clean W(110) surface, reaction MoF6 → MoF5* + F* at a full inhibitor layer of ethanol (bound by EtOH → C2H5O* + ½ H2; 6.7 per nm²), 1.48 nm² of surface per supercell by r2SCAN+rVV10 (remark: not checked against measurements; from a constrained structure, not a true saddle; the top may be a constrained point on the way into the layer) => transition-state energy relative to the separated reactants -1.25 eV, ΔE$_{TS}$ = E$_{TS}$(with inhibitor) − E$_{TS}$(without inhibitor), best site on each surface 2.00 eV
clean TiN(100) surface, reaction MoO2Cl2 → MoO2Cl* + Cl* at a full inhibitor layer of hexafluoroacetylacetone (enol) (bound by Hhfac → C5HO2F6* + ½ H2; 2.8 per nm²), 1.78 nm² of surface per supercell by r2SCAN+rVV10 (remark: not checked against measurements; its electronic state is in doubt; the top may be a constrained point on the way into the layer) => transition-state energy relative to the separated reactants 0.63 eV, ΔE$_{TS}$ = E$_{TS}$(with inhibitor) − E$_{TS}$(without inhibitor), best site on each surface 4.58 eV
native cobalt oxide, modelled as wurtzite CoO(0001) with 5.7 bridging OH/nm², reaction O-H* + Ru(tmm)(CO)3 → O-Ru(CO)3(tmm·H)* (Ru(tmm)(CO)3 = tricarbonyl(trimethylenemethane)ruthenium) at a full inhibitor layer of (dimethylamino)trimethylsilane (bound by SiMe3(NMe2) + H* → SiC3H9* + C2H7N; 2.8 per nm²), 1.40 nm² of surface per supercell by HSE06-D3(BJ)//r2SCAN+rVV10 (remark: not checked against measurements; from a constrained structure, not a true saddle) => transition-state energy relative to the separated reactants 4.51 eV, activation barrier relative to the adsorbed state 4.93 eV, ΔE$_{TS}$ = E$_{TS}$(with inhibitor) − E$_{TS}$(without inhibitor), best site on each surface 4.14 eV
amorphous HfO2 with 6.7 OH per nm², reaction O-H* + Hf(NMe2)4 → O-Hf(NMe2)3* + HNMe2 (Hf(NMe2)4 = tetrakis(dimethylamido)hafnium) at a full inhibitor layer of benzotriazole (bound by benzotriazole + OH* → C6H4N3* + H2O; 4.2 per nm²), 1.19 nm² cell by rev-vdW-DF2//r2SCAN+rVV10 (remark: not checked against measurements; a higher saddle may lie on the way; a surface atom is drawn up, over an unknown barrier; an unconfirmed saddle; one patch of a glass that a learned potential made) => transition-state energy relative to the separated reactants 2.51 eV, activation barrier relative to the adsorbed state 3.23 eV, ΔE$_{TS}$ = E$_{TS}$(with inhibitor) − E$_{TS}$(without inhibitor), best site on each surface 4.18 eV
clean Ru(0001) surface, reaction CCTBA → C12H9Co2O6* + H* (by C-H scission; CCTBA = dicobalt hexacarbonyl tert-butylacetylene) at a full inhibitor layer of aniline (bound by aniline → C6H6N* + ½ H2; 1.9 per nm²), less one molecule per cell,, 1.57 nm² of surface per supercell by rev-vdW-DF2//r2SCAN+rVV10 (remark: not checked against measurements) => transition-state energy relative to the separated reactants -6.44 eV, activation barrier relative to the adsorbed state 0.11 eV, ΔE$_{TS}$ = E$_{TS}$(with inhibitor) − E$_{TS}$(without inhibitor), best site on each surface -0.32 eV, ΔE, separated reactants → adsorbed products -7.11 eV
clean Cu(111) surface, reaction Mn(EtCp)2 → C14H17Mn* + H* (by C-H scission; Mn(EtCp)2 = bis(ethylcyclopentadienyl)manganese), 0.88 nm² of surface per supercell by r2SCAN+rVV10 (remark: this method missed its lab check on barriers; crowded by its periodic images; the gas's spin state is unsure) => transition-state energy relative to the separated reactants -0.78 eV
clean Mo(110) surface, reaction Si(OH)(OtBu)3 → Si(OH)(OtBu)2* + OtBu* (Si(OH)(OtBu)3 = tris(tert-butoxy)(hydroxy)silane) at a full inhibitor layer of butanethiol (bound by BuSH → C4H9S* + ½ H2; 5.9 per nm²), less one molecule per cell,, 1.54 nm² of surface per supercell by optB88-vdW//r2SCAN+rVV10 (remark: not checked against measurements; a structure isn't fully relaxed; a surface atom is drawn up, over an unknown barrier; from a constrained structure, not a true saddle; the inhibitors move aside, over an unknown barrier) => transition-state energy relative to the separated reactants 7.33 eV, activation barrier relative to the adsorbed state 8.37 eV, ΔE$_{TS}$ = E$_{TS}$(with inhibitor) − E$_{TS}$(without inhibitor), best site on each surface 8.84 eV
non-crystalline SiO$_2$ with 4.1 surface OH groups per square nanometer, reaction [C8H17O3P]H* + Hf(NMe2)4 → [C8H17O3P]Hf(NMe2)3* + HNMe2 (Hf(NMe2)4 = tetrakis(dimethylamido)hafnium) at a full inhibitor layer of octylphosphonic acid (bound by OctPO3H2 + OH* → PC8H18O3* + H2O; 4.1 per nm²), less one molecule per cell,, 1.45 nm² of surface per supercell by r2SCAN+rVV10 (remark: not checked against measurements; a higher saddle may lie on the way; an unconfirmed saddle; one patch of a glass that a learned potential made; the reference layer relaxed to a lower form; the slab has a lower form) => transition-state energy relative to the separated reactants -0.49 eV, activation barrier relative to the adsorbed state 0.36 eV
amorphous Al2O3 with 7.2 OH per nm², reaction O-[C10H23Si]* + MoO2Cl2 → O-MoOCl2(O[C10H23Si])* at a full inhibitor layer of (dimethylamino)dimethyl(octyl)silane (bound by SiMe2(nOct)(NMe2) + H* → SiC10H23* + C2H7N; 2.7 per nm²), less one molecule per cell,, 1.11 nm² cell by r2SCAN+rVV10 (remark: not checked against measurements; one patch of a glass that a learned potential made; the slab has a lower form) => transition-state energy relative to the separated reactants 0.35 eV, activation barrier relative to the adsorbed state 0.87 eV, ΔE, separated reactants → adsorbed products -0.95 eV
Si(100)-(2×1), with one NH2 and one H on each dimer, and every NH2 on the same side of the row, reaction N-H* + MoO2Cl2 → N-MoO2Cl* + HCl at a full inhibitor layer of butanethiol (bound by BuSH + NH2* → C4H9S* + NH3; 3.4 per nm²), less one molecule per cell,, 1.18 nm² cell by r2SCAN+rVV10 (remark: not checked against measurements; an unconfirmed saddle) => transition-state energy relative to the separated reactants 0.19 eV, activation barrier relative to the adsorbed state 1.36 eV, ΔE$_{TS}$ = E$_{TS}$(with inhibitor) − E$_{TS}$(without inhibitor), best site on each surface 0.87 eV
amorphous MoO3 with 4.1 OH per nm² (a model of molybdenum's native oxide), carrying the product of O-H* + Ru(EtCp)2 → O-Ru(EtCp)* + EtCpH, reaction Ru(EtCp)* + H2 → RuH* + EtCpH, 1.46 nm² cell by HSE06-D3(BJ)//r2SCAN+rVV10 (remark: not checked against measurements; from a constrained structure, not a true saddle; one patch of a glass that a learned potential made) => transition-state energy relative to the separated reactants 0.04 eV